DFT (r2SCAN) run on ErPdSn (P-62m), (11-21) surface, ending in PdSn over Er and, on the other side, ending in 2 Pd over 2 Er finished: mean surface energy = 1.11 J/m², mean tensile surface stress averaged over directions = 1.4 N/m
r²SCAN with HSE06 band edges run on Ca3Al2P4 (C2/c, #15), Ni at the Al position, in the growth that favours it most finished: formation energy with Fermi level in mid gap = 1.21 eV
DFT (r2SCAN) run on MgAgAs-type ErAuSn, (311)-oriented surface, terminated by half a plane of Au, with Er beneath, from the bulk band edges (remark: 4f levels left out) finished: ionization energy = 3.1 eV
DFT (r2SCAN) run on triclinic WO3 (P-1) finished: energy above hull = 0.0 meV/atom, cohesive energy = 6.44 eV/atom, density = 7.19 g/cm³, formation energy with spin-orbit coupling = -2.298 eV/atom; vs experiment: cohesive energy = 6.3084 eV per atom (triclinic, 0 K), density = 7.16 g/cm³ (triclinic), formation enthalpy = -843 kJ/mol (triclinic)
r²SCAN with HSE06 band edges run on wurtzite ZnO (P63mc), Si on Zn's site, in the growth that favours it most (remark: further charges may be stable) finished: formation energy with Fermi level in mid gap = -1.54 eV
PBE0 run on InGaZnO4 (P2/m, #10), Si at the Ga position complexed with a Ga vacancy, an ordered alloy (remark: Si_Ga–v_Ga can rearrange into a lower defect) finished: metastable transition level above valence band (-1/-2) = 1.76 eV
r²SCAN with HSE06 band edges run on TiFeIrAl (F-43m, #216), Al vacancy, in the growth that favours it most finished: formation energy with Fermi level at valence band top (charge 0) = 5.03 eV, formation energy with Fermi level at valence band top (charge -1) = 5.03 eV, formation energy with Fermi level at valence band top (charge -2) = 5.05 eV, formation energy with Fermi level at valence band top (charge -3) = 5.08 eV
r²SCAN with HSE06 band edges run on 15R-SiC, interstitial Si (remark: further charges may be stable) finished: zero phonon line (hole capture at charge +3) = 1.43 eV, relaxation energy (hole capture at charge +3) = 1.67 eV
DFT (r2SCAN) run on MnNb3Se6 (P6_322, #182), (10-10)-oriented surface, terminated by half a plane of Nb2Se4, with MnNb2Se4 beneath finished: moment within spheres of topmost atoms (Mn) = 4.04 μB
r²SCAN+rVV10 with HSE06 band edges run on V2O3(SeO3)2 (P2_1/c, #14), N at the O position, site 4e at 0.06 0.54 0.84 (remark: further charges may be stable) finished: unpaired electrons (charge +3) = 0.00, unpaired electrons (charge +2) = 1, unpaired electrons (charge +1) = 0.00, unpaired electrons (charge -1) = 0.00
DFT (r2SCAN) run on Hg (P6/mmm, #191), (0001)-oriented surface, terminated by 2 Hg, with Hg beneath finished: work function = 4.1 eV; vs experiment: Hg (solid, R-3m): work function = 4.46 eV (polycrystal, 173 K, photoemission)
hybrid DFT (HSE06) run on alpha-quartz SiO2, Sn at the Si position complexed with F in an interstitial position (remark: Sn_Si–F_i can rearrange into a lower defect; F_i can rearrange into a lower defect) finished: binding energy (positive if they attract) (Sn_Si(0) + F_i(0) → Sn_Si–F_i(0)) = 0.50 eV
r²SCAN with HSE06 band edges run on Ca5Ga6O14 (Cmc2_1, #36), interstitial Ca, in the growth that favours it most (remark: further charges may be stable) finished: formation energy with Fermi level in mid gap = 0.30 eV
DFT (r2SCAN) run on A15 Zr3Au (Pm-3n, #223), (100)-oriented surface, terminated by half a plane of Zr, with Zr2Au beneath finished: outer atoms move out from slab middle (Zr) = -0.17 Å
DFT (r2SCAN) run on NaLi3BaB6O12 (R-3), (0001) surface, ending in Ba over 3 O finished: outer atoms move out from slab middle (Ba) = -0.49 Å
r²SCAN+U+rVV10 run on α-VO(SO4) (P4/n, #85) finished: net moment = 0.1 μB/atom
r²SCAN with HSE06 band edges run on arsenopyrite-type FeSbS, Cl at the S position finished: emission width at 300 K (electron capture at charge +1) = 0.24 eV
DFT (r2SCAN) run on Sr2RhO4 (I4/mmm, #139), (101)-oriented surface, terminated by half a plane of O, with Sr beneath finished: work function = 3.4 eV
DFT (r2SCAN) run on D03 Fe3Ga, (100)-oriented surface, terminated by half a plane of Fe, with FeGa beneath finished: work function = 4.2 eV
r²SCAN+rVV10 with HSE06 band edges run on orthorhombic GeS (Pnma), O on S's site, in the growth that favours it most finished: formation energy with Fermi level at valence band top (charge 0) = 0.85 eV, formation energy with Fermi level at valence band top (charge -1) = 2.74 eV, formation energy with Fermi level at valence band top (charge -2) = 4.05 eV
hybrid DFT (HSE06) run on Sr2GeO4 (P21/c), (001) surface, ending in SrO over O, from the bulk band edges finished: ionization energy = 5.5 eV
r²SCAN+rVV10 run on CO2 (P42/mnm), (101) surface, ending in O over C finished: surface energy = 0.1 J/m2
r²SCAN+rVV10 with HSE06 band edges run on YBiSe3 (P2_1/m, #11), vanadium at the Y position finished: emission width at 300 K (electron capture at charge 0) = 0.31 eV
r²SCAN with HSE06 band edges run on Na2LuMoO4(PO4) (Ibca), F on O's site, site 16f at 0.04 0.13 0.77, in the growth that favours it most finished: formation energy with Fermi level in mid gap = 0.27 eV